DFT results

According to r2SCAN+rVV10, a neutral As atom on N's site in bare GaN(0001)-2×2 surface with Ga adatoms (1.05 nm² cell) has an average arsenic–host bond length (arsenic in the second atomic layer) of 2.35 angstrom and a mean distance from arsenic in the sixth atomic layer to its bonded host neighbours of 2.25 angstrom.

According to r2SCAN+rVV10, the removal of one surface atom as RuO4(g) on initially clean Ru(10-10) after adsorption of 8.7 O atoms per nm² (0.92 nm² cell) (remark: not checked against measurements; an upper bound; r2SCAN+rVV10's magnetism here may be an artefact) has an E_removal (easiest site found, any ligands from the surface) of 9.53 eV.

At the r2SCAN-D4//PBE0-D3(BJ) level, the gas-phase reaction W(NtBu)2(NH2)2 → W(NtBu)2(NH2) + NH2 (remark: not checked against measurements) shows a BDE at 298 K of 387.6 kJ/mol.

At the B2GP-PLYP-D3(BJ)//ωB97X-D3(BJ) level, the gas-phase dissociative electron attachment e⁻ + PGMEA → CH3OCH2CH(O)CH3 + CH3CO⁻ (parent molecule: 1-methoxy-2-propyl acetate) (remark: not checked against measurements) shows a 0 K thermochemical threshold energy of 3.93 eV.

According to r2SCAN+rVV10, the reaction GeH2(g) → GeH2* (addition to dangling bonds; the Ge atom bridges the two sites) at neighbouring atoms of two dimers in one row (bare Ge and bare Ge) on clean Ge(001)-2×1 (2.56 nm² cell) (remark: this method missed its lab check on barriers; no saddle was found) has an Ea from the start of the path of 0.00 eV.

At the LAK on r2SCAN geometries level, 4H-SiC (P63mc) with N on 2.78% of the C sites (1.3×10²¹ cm⁻³) (periodic array of neutral dopants, site beside 4 Si (hexagonal), at the undoped r2SCAN lattice, site symmetry 3m, no spin-orbit coupling) (remark: not checked against measurements; another form is close in energy, and other methods may prefer it) shows an EF − EC (rigid-band approximation, undoped host at the same electron concentration) of 0.370 eV and a D(EF) for rigid bands of the pure host at matched electron density of 7.9e+21 per eV per cm³.

According to r²SCAN, wz-Al0.67Sc0.33N:Zn,Ti with 8.33% Zn and 8.33% Ti as percentages of all cation sites (stress-free, one quasi-random Al24Sc16Ti4Zn4N48 cell) (remark: the same calculation in r2SCAN+rVV10 missed its lab check) has an ε∞ perpendicular to c of 5.46 and an ε∞ parallel to c of 5.84.

At the optB88-vdW//rev-vdW-DF2 level, SiHF on the Co/Si-terminated (100) surface of CoSi (remark: the same calculation in rev-vdW-DF2 missed its lab check) shows a formation energy referenced to gas-phase HF, SiH4 and H2 of -1.82 eV.